Relaxed structures from a DFT study of AlH(CH3)2 adsorbed on Al-terminated RuAl(100) precovered with 5.6 Cl per nm²

They can include metastable forms and reference structures, such as a clean host or a free molecule. Learned potentials proposed many of the starting structures, and made any amorphous part.

A slab (Al49C2Cl6H7Ru36), relaxed in rev-vdW-DF2 with the first 48 atoms held:
100
Lattice="10.7907 0 0 -4.1503 9.9606 0 0 0 27.5" pbc="T T F"
Al 0 0 6
Al 4.15 0.83 6
Al 8.3 1.66 6
Al 1.66 2.49 6
Al 5.81 3.32 6
Al -0.83 4.15 6
Al 3.32 4.98 6
Al 7.471 5.81 6
Al 0.83 6.64 6
Al 4.98 7.471 6
Al -1.66 8.3 6
Al 2.49 9.131 6
Ru 2.075 0.415 7.496
Ru 6.225 1.245 7.496
Ru -0.415 2.075 7.496
Ru 3.735 2.905 7.496
Ru 7.886 3.735 7.496
Ru 1.245 4.565 7.496
Ru 5.395 5.395 7.496
Ru -1.245 6.225 7.496
Ru 2.905 7.056 7.496
Ru 7.055 7.886 7.496
Ru 0.415 8.716 7.496
Ru 4.565 9.546 7.496
Al 0 0 8.993
Al 4.15 0.83 8.993
Al 8.3 1.66 8.993
Al 1.66 2.49 8.993
Al 5.81 3.32 8.993
Al -0.83 4.15 8.993
Al 3.32 4.98 8.993
Al 7.471 5.81 8.993
Al 0.83 6.64 8.993
Al 4.98 7.471 8.993
Al -1.66 8.3 8.993
Al 2.49 9.131 8.993
Ru 2.075 0.415 10.489
Ru 6.225 1.245 10.489
Ru -0.415 2.075 10.489
Ru 3.735 2.905 10.489
Ru 7.886 3.735 10.489
Ru 1.245 4.565 10.489
Ru 5.395 5.395 10.489
Ru -1.245 6.225 10.489
Ru 2.905 7.056 10.489
Ru 7.055 7.886 10.489
Ru 0.415 8.716 10.489
Ru 4.565 9.546 10.489
Al 0.032 0.007 11.97
Al 4.187 0.818 11.988
Al 8.304 1.677 11.972
Al 1.639 2.539 12.004
Al 5.789 3.313 11.974
Al -0.793 4.161 12.02
Al 3.306 4.944 12
Al 7.483 5.798 11.965
Al 0.794 6.62 12.01
Al 4.951 7.476 11.962
Al -1.647 8.307 11.993
Al 2.479 9.126 11.989
Ru 2.122 0.456 13.476
Ru 6.262 1.218 13.529
Ru -0.42 2.041 13.538
Ru 3.722 2.856 13.539
Ru 7.874 3.734 13.475
Ru 5.41 5.436 13.5
Ru -1.29 6.256 13.547
Ru 2.869 7.028 13.468
Ru 7.016 7.85 13.462
Ru 4.603 9.587 13.465
Ru 0.419 8.716 13.591
Ru 1.261 4.587 13.72
Al 5.817 3.317 14.754
Al -0.944 4.135 14.866
Al 3.444 4.965 14.881
Al 4.907 7.519 14.853
Al -1.745 8.356 14.869
Al 2.57 9.096 14.876
Al -4.073 9.911 14.856
Al 4.222 0.819 15.001
Al 8.3 1.692 14.981
Al 1.634 2.433 14.962
Al 7.449 5.78 14.976
Al 0.755 6.704 14.972
Al 1.106 4.547 16.432
H -0.62 4.237 16.532
Cl 3.817 8.326 16.814
Cl -3.001 9.105 16.828
Cl 7.258 5.606 17.138
Cl 4.475 0.716 17.173
Cl 8.331 1.81 17.15
H 0.412 1.993 17.24
C 1.323 2.604 17.165
Cl 3.397 4.913 17.163
C 0.617 6.454 17.19
H 2.227 1.976 17.266
H -0.447 6.725 17.273
H 1.253 7.35 17.298
H 1.361 3.152 18.135
H 0.833 5.932 18.149

A slab (Al49C2Cl6H7Ru36), relaxed in rev-vdW-DF2 with the first 48 atoms held:
100
Lattice="10.7907 0 0 -4.1503 9.9606 0 0 0 27.5" pbc="T T F"
Al 0 0 6
Al 4.15 0.83 6
Al 8.3 1.66 6
Al 1.66 2.49 6
Al 5.81 3.32 6
Al -0.83 4.15 6
Al 3.32 4.98 6
Al 7.471 5.81 6
Al 0.83 6.64 6
Al 4.98 7.471 6
Al -1.66 8.3 6
Al 2.49 9.131 6
Ru 2.075 0.415 7.496
Ru 6.225 1.245 7.496
Ru -0.415 2.075 7.496
Ru 3.735 2.905 7.496
Ru 7.886 3.735 7.496
Ru 1.245 4.565 7.496
Ru 5.395 5.395 7.496
Ru -1.245 6.225 7.496
Ru 2.905 7.056 7.496
Ru 7.055 7.886 7.496
Ru 0.415 8.716 7.496
Ru 4.565 9.546 7.496
Al 0 0 8.993
Al 4.15 0.83 8.993
Al 8.3 1.66 8.993
Al 1.66 2.49 8.993
Al 5.81 3.32 8.993
Al -0.83 4.15 8.993
Al 3.32 4.98 8.993
Al 7.471 5.81 8.993
Al 0.83 6.64 8.993
Al 4.98 7.471 8.993
Al -1.66 8.3 8.993
Al 2.49 9.131 8.993
Ru 2.075 0.415 10.489
Ru 6.225 1.245 10.489
Ru -0.415 2.075 10.489
Ru 3.735 2.905 10.489
Ru 7.886 3.735 10.489
Ru 1.245 4.565 10.489
Ru 5.395 5.395 10.489
Ru -1.245 6.225 10.489
Ru 2.905 7.056 10.489
Ru 7.055 7.886 10.489
Ru 0.415 8.716 10.489
Ru 4.565 9.546 10.489
Al 0.032 0.007 11.97
Al 4.187 0.818 11.987
Al 8.304 1.677 11.972
Al 1.639 2.538 12.004
Al 5.789 3.313 11.974
Al -0.793 4.161 12.02
Al 3.306 4.944 12
Al 7.483 5.798 11.965
Al 0.793 6.62 12.011
Al 4.95 7.475 11.962
Al -1.647 8.307 11.993
Al 2.479 9.126 11.989
Ru 2.122 0.456 13.476
Ru 6.262 1.218 13.529
Ru -0.42 2.041 13.538
Ru 3.722 2.856 13.538
Ru 7.874 3.733 13.475
Ru 5.41 5.436 13.501
Ru -1.29 6.256 13.547
Ru 2.869 7.028 13.468
Ru 7.016 7.85 13.462
Ru 4.603 9.587 13.465
Ru 0.419 8.717 13.591
Ru 1.261 4.587 13.72
Al 5.817 3.317 14.754
Al -0.945 4.135 14.866
Al 3.444 4.965 14.88
Al 4.907 7.518 14.852
Al -1.745 8.357 14.869
Al 2.571 9.096 14.877
Al -4.073 9.911 14.856
Al 4.222 0.82 15.001
Al 8.3 1.692 14.981
Al 1.634 2.433 14.962
Al 7.449 5.78 14.976
Al 0.755 6.704 14.972
Al 1.106 4.546 16.432
H -0.62 4.239 16.533
Cl 3.817 8.325 16.814
Cl -2.999 9.104 16.828
Cl 7.258 5.606 17.138
Cl 4.477 0.72 17.173
Cl 8.333 1.808 17.151
H 0.41 1.995 17.24
C 1.322 2.604 17.165
Cl 3.396 4.913 17.163
C 0.618 6.455 17.189
H 2.225 1.972 17.262
H -0.446 6.725 17.274
H 1.254 7.351 17.296
H 1.367 3.148 18.136
H 0.837 5.933 18.149

A slab (Al49C2Cl6H7Ru36), relaxed in rev-vdW-DF2 with the first 48 atoms held:
100
Lattice="10.7907 0 0 -4.1503 9.9606 0 0 0 27.5" pbc="T T F"
Al 0 0 6
Al 4.15 0.83 6
Al 8.3 1.66 6
Al 1.66 2.49 6
Al 5.81 3.32 6
Al -0.83 4.15 6
Al 3.32 4.98 6
Al 7.471 5.81 6
Al 0.83 6.64 6
Al 4.98 7.471 6
Al -1.66 8.3 6
Al 2.49 9.131 6
Ru 2.075 0.415 7.496
Ru 6.225 1.245 7.496
Ru -0.415 2.075 7.496
Ru 3.735 2.905 7.496
Ru 7.886 3.735 7.496
Ru 1.245 4.565 7.496
Ru 5.395 5.395 7.496
Ru -1.245 6.225 7.496
Ru 2.905 7.056 7.496
Ru 7.055 7.886 7.496
Ru 0.415 8.716 7.496
Ru 4.565 9.546 7.496
Al 0 0 8.993
Al 4.15 0.83 8.993
Al 8.3 1.66 8.993
Al 1.66 2.49 8.993
Al 5.81 3.32 8.993
Al -0.83 4.15 8.993
Al 3.32 4.98 8.993
Al 7.471 5.81 8.993
Al 0.83 6.64 8.993
Al 4.98 7.471 8.993
Al -1.66 8.3 8.993
Al 2.49 9.131 8.993
Ru 2.075 0.415 10.489
Ru 6.225 1.245 10.489
Ru -0.415 2.075 10.489
Ru 3.735 2.905 10.489
Ru 7.886 3.735 10.489
Ru 1.245 4.565 10.489
Ru 5.395 5.395 10.489
Ru -1.245 6.225 10.489
Ru 2.905 7.056 10.489
Ru 7.055 7.886 10.489
Ru 0.415 8.716 10.489
Ru 4.565 9.546 10.489
Al 0.032 0.007 11.97
Al 4.187 0.818 11.987
Al 8.304 1.677 11.972
Al 1.639 2.539 12.004
Al 5.789 3.313 11.974
Al -0.793 4.161 12.02
Al 3.306 4.944 12
Al 7.484 5.798 11.965
Al 0.793 6.62 12.011
Al 4.95 7.476 11.962
Al -1.647 8.307 11.993
Al 2.479 9.126 11.989
Ru 2.122 0.456 13.476
Ru 6.262 1.219 13.529
Ru -0.42 2.041 13.538
Ru 3.722 2.856 13.539
Ru 7.874 3.734 13.475
Ru 5.41 5.436 13.5
Ru -1.29 6.256 13.547
Ru 2.869 7.029 13.467
Ru 7.016 7.85 13.462
Ru 4.603 9.587 13.465
Ru 0.418 8.716 13.59
Ru 1.261 4.587 13.719
Al 5.817 3.317 14.754
Al -0.944 4.135 14.867
Al 3.444 4.966 14.88
Al 4.906 7.519 14.853
Al -1.746 8.357 14.869
Al 2.57 9.096 14.876
Al -4.074 9.911 14.856
Al 4.222 0.819 15.001
Al 8.3 1.692 14.982
Al 1.633 2.433 14.963
Al 7.448 5.78 14.976
Al 0.756 6.705 14.972
Al 1.108 4.547 16.433
H -0.619 4.24 16.533
Cl 3.818 8.325 16.813
Cl -3.002 9.105 16.828
Cl 7.255 5.605 17.137
Cl 4.477 0.712 17.173
Cl 8.332 1.811 17.151
H 0.412 1.991 17.242
C 1.323 2.603 17.165
Cl 3.396 4.913 17.163
C 0.618 6.457 17.189
H 2.228 1.976 17.268
H -0.446 6.728 17.271
H 1.255 7.351 17.299
H 1.362 3.154 18.132
H 0.832 5.932 18.148

A slab (Al49C2Cl6H7Ru36), relaxed in rev-vdW-DF2 with the first 48 atoms held:
100
Lattice="10.7907 0 0 -4.1503 9.9606 0 0 0 27.5" pbc="T T F"
Al 0 0 6
Al 4.15 0.83 6
Al 8.3 1.66 6
Al 1.66 2.49 6
Al 5.81 3.32 6
Al -0.83 4.15 6
Al 3.32 4.98 6
Al 7.471 5.81 6
Al 0.83 6.64 6
Al 4.98 7.471 6
Al -1.66 8.3 6
Al 2.49 9.131 6
Ru 2.075 0.415 7.496
Ru 6.225 1.245 7.496
Ru -0.415 2.075 7.496
Ru 3.735 2.905 7.496
Ru 7.886 3.735 7.496
Ru 1.245 4.565 7.496
Ru 5.395 5.395 7.496
Ru -1.245 6.225 7.496
Ru 2.905 7.056 7.496
Ru 7.055 7.886 7.496
Ru 0.415 8.716 7.496
Ru 4.565 9.546 7.496
Al 0 0 8.993
Al 4.15 0.83 8.993
Al 8.3 1.66 8.993
Al 1.66 2.49 8.993
Al 5.81 3.32 8.993
Al -0.83 4.15 8.993
Al 3.32 4.98 8.993
Al 7.471 5.81 8.993
Al 0.83 6.64 8.993
Al 4.98 7.471 8.993
Al -1.66 8.3 8.993
Al 2.49 9.131 8.993
Ru 2.075 0.415 10.489
Ru 6.225 1.245 10.489
Ru -0.415 2.075 10.489
Ru 3.735 2.905 10.489
Ru 7.886 3.735 10.489
Ru 1.245 4.565 10.489
Ru 5.395 5.395 10.489
Ru -1.245 6.225 10.489
Ru 2.905 7.056 10.489
Ru 7.055 7.886 10.489
Ru 0.415 8.716 10.489
Ru 4.565 9.546 10.489
Al 4.138 0.848 11.986
Al 8.277 1.681 11.979
Al 1.676 2.486 11.976
Al 5.786 3.33 12.018
Al -0.829 4.155 11.962
Al 3.365 4.942 12.006
Al 7.438 5.849 12.018
Al 0.81 6.629 11.953
Al 5.015 7.454 12.012
Al -1.671 8.29 11.992
Al 2.51 9.133 11.964
Al -4.144 9.951 11.977
Ru 2.911 7.031 13.442
Ru 2.06 0.403 13.477
Ru 6.193 1.198 13.521
Ru -0.448 2.061 13.523
Ru 7.873 3.78 13.474
Ru 1.262 4.549 13.468
Ru -1.264 6.245 13.539
Ru 0.456 8.714 13.472
Ru 4.589 9.591 13.478
Ru 3.762 2.885 13.643
Ru 7.051 7.922 13.613
Ru 5.397 5.396 13.673
Al 1.64 2.462 14.792
Al -0.827 4.158 14.756
Al 0.845 6.618 14.757
Al 4.093 0.749 14.934
Al 8.237 1.711 14.889
Al 4.919 7.533 14.915
Al -1.618 8.336 14.921
Al 2.569 9.078 14.87
Al 0.008 0.031 15
Al 5.89 3.268 14.951
Al 3.286 4.985 14.97
Al 7.479 5.859 15.037
Cl 3.681 8.45 16.838
Cl -0.693 9.33 16.841
Cl 7.145 2.399 16.867
Cl 2.387 5.306 17.041
Cl 0.033 0.488 17.128
Cl 7.798 6.01 17.178
H 4.262 2.62 17.441
H 2.631 2.058 17.925
C 3.581 2.478 18.3
H 5.526 5.396 18.794
H 4.038 1.707 18.943
Al 3.265 4.198 19.234
C 4.771 5.403 19.595
H 4.44 6.444 19.735
H 1.879 4.36 20.016
H 5.293 5.11 20.522

A slab (Al49C2Cl6H7Ru36), relaxed in rev-vdW-DF2 with the first 48 atoms held:
100
Lattice="10.7907 0 0 -4.1503 9.9606 0 0 0 27.5" pbc="T T F"
Al 0 0 6
Al 4.15 0.83 6
Al 8.3 1.66 6
Al 1.66 2.49 6
Al 5.81 3.32 6
Al -0.83 4.15 6
Al 3.32 4.98 6
Al 7.47 5.81 6
Al 0.83 6.64 6
Al 4.98 7.47 6
Al -1.66 8.3 6
Al 2.49 9.131 6
Ru 2.075 0.415 7.496
Ru 6.225 1.245 7.496
Ru -0.415 2.075 7.496
Ru 3.735 2.905 7.496
Ru 7.886 3.735 7.496
Ru 1.245 4.565 7.496
Ru 5.395 5.395 7.496
Ru -1.245 6.225 7.496
Ru 2.905 7.056 7.496
Ru 7.056 7.886 7.496
Ru 0.415 8.716 7.496
Ru 4.565 9.546 7.496
Al 0 0 8.993
Al 4.15 0.83 8.993
Al 8.3 1.66 8.993
Al 1.66 2.49 8.993
Al 5.81 3.32 8.993
Al -0.83 4.15 8.993
Al 3.32 4.98 8.993
Al 7.47 5.81 8.993
Al 0.83 6.64 8.993
Al 4.98 7.47 8.993
Al -1.66 8.3 8.993
Al 2.49 9.131 8.993
Ru 2.075 0.415 10.489
Ru 6.225 1.245 10.489
Ru -0.415 2.075 10.489
Ru 3.735 2.905 10.489
Ru 7.886 3.735 10.489
Ru 1.245 4.565 10.489
Ru 5.395 5.395 10.489
Ru -1.245 6.225 10.489
Ru 2.905 7.056 10.489
Ru 7.056 7.886 10.489
Ru 0.415 8.716 10.489
Ru 4.565 9.546 10.489
Al 4.137 0.842 11.99
Al 8.278 1.684 11.977
Al 1.678 2.478 11.972
Al 5.785 3.332 12.017
Al -0.839 4.158 11.962
Al 3.368 4.942 12.001
Al 7.445 5.851 12.023
Al 0.803 6.631 11.959
Al 5.022 7.455 12.011
Al -1.665 8.286 11.996
Al 2.504 9.139 11.961
Al -4.143 9.95 11.976
Ru 1.255 4.542 13.444
Ru 2.909 7.04 13.423
Ru 2.06 0.4 13.477
Ru 6.193 1.203 13.516
Ru -0.448 2.06 13.523
Ru 7.868 3.781 13.478
Ru 0.461 8.698 13.49
Ru 4.588 9.592 13.473
Ru 3.759 2.888 13.647
Ru -1.251 6.248 13.567
Ru 7.056 7.922 13.617
Ru 5.397 5.399 13.674
Al 1.64 2.459 14.787
Al -0.832 4.151 14.754
Al 0.868 6.596 14.817
Al 4.098 0.746 14.925
Al 8.233 1.713 14.885
Al 3.266 5.006 14.92
Al 4.918 7.536 14.908
Al -1.61 8.345 14.931
Al 2.569 9.083 14.865
Al 0.006 0.03 15
Al 5.884 3.27 14.951
Al 7.481 5.861 15.047
Cl 3.701 8.468 16.831
Cl 7.093 2.389 16.87
Cl 2.028 5.573 16.894
Cl -0.686 9.411 16.858
Cl 0.018 0.475 17.132
Cl 7.706 6.001 17.202
H 4.049 2.901 17.448
H 2.365 2.354 17.741
C 3.273 2.763 18.221
H 5.099 5.731 18.671
H 3.642 1.973 18.897
Al 2.9 4.452 19.188
C 4.38 5.699 19.507
H 4.033 6.727 19.692
H 1.505 4.586 19.955
H 4.955 5.392 20.398

A slab (Al48Cl6Ru36), relaxed in rev-vdW-DF2 with the first 48 atoms held:
90
Lattice="10.7907 0 0 -4.1503 9.9606 0 0 0 27.5" pbc="T T F"
Al 0 0 6
Al 4.15 0.83 6
Al 8.3 1.66 6
Al 1.66 2.49 6
Al 5.81 3.32 6
Al -0.83 4.15 6
Al 3.32 4.98 6
Al 7.471 5.81 6
Al 0.83 6.64 6
Al 4.98 7.471 6
Al -1.66 8.3 6
Al 2.49 9.131 6
Ru 2.075 0.415 7.496
Ru 6.225 1.245 7.496
Ru -0.415 2.075 7.496
Ru 3.735 2.905 7.496
Ru 7.886 3.735 7.496
Ru 1.245 4.565 7.496
Ru 5.395 5.395 7.496
Ru -1.245 6.225 7.496
Ru 2.905 7.056 7.496
Ru 7.055 7.886 7.496
Ru 0.415 8.716 7.496
Ru 4.565 9.546 7.496
Al 0 0 8.993
Al 4.15 0.83 8.993
Al 8.3 1.66 8.993
Al 1.66 2.49 8.993
Al 5.81 3.32 8.993
Al -0.83 4.15 8.993
Al 3.32 4.98 8.993
Al 7.471 5.81 8.993
Al 0.83 6.64 8.993
Al 4.98 7.471 8.993
Al -1.66 8.3 8.993
Al 2.49 9.131 8.993
Ru 2.075 0.415 10.489
Ru 6.225 1.245 10.489
Ru -0.415 2.075 10.489
Ru 3.735 2.905 10.489
Ru 7.886 3.735 10.489
Ru 1.245 4.565 10.489
Ru 5.395 5.395 10.489
Ru -1.245 6.225 10.489
Ru 2.905 7.056 10.489
Ru 7.055 7.886 10.489
Ru 0.415 8.716 10.489
Ru 4.565 9.546 10.489
Al 4.192 0.821 11.993
Al 8.297 1.675 11.986
Al 1.648 2.503 11.962
Al 5.811 3.321 11.985
Al -0.829 4.157 11.983
Al 3.333 4.96 11.982
Al 7.467 5.797 11.992
Al 0.791 6.659 11.982
Al 4.966 7.473 11.975
Al -1.649 8.29 12
Al 2.478 9.129 12.003
Al -4.13 9.957 11.977
Ru 2.119 0.43 13.465
Ru -0.418 2.039 13.542
Ru 3.739 2.886 13.506
Ru 7.885 3.739 13.509
Ru 1.253 4.582 13.504
Ru 2.892 7.022 13.466
Ru 7.017 7.851 13.497
Ru 4.599 9.581 13.493
Ru 6.263 1.219 13.563
Ru 5.375 5.428 13.558
Ru -1.293 6.246 13.583
Ru 0.41 8.743 13.612
Al 1.666 2.496 14.774
Al 5.811 3.322 14.789
Al -0.828 4.14 14.789
Al 0.817 6.644 14.796
Al 4.904 7.516 14.9
Al -1.741 8.356 14.913
Al 2.561 9.079 14.915
Al -4.073 9.923 14.891
Al 4.196 0.86 15.018
Al 8.309 1.694 15.004
Al 3.321 4.94 14.98
Al 7.434 5.778 15.013
Cl 3.761 8.295 16.837
Cl -2.99 9.202 16.843
Cl 8.543 1.892 17.147
Cl 3.085 4.735 17.127
Cl 4.371 0.952 17.172
Cl 7.317 5.629 17.167
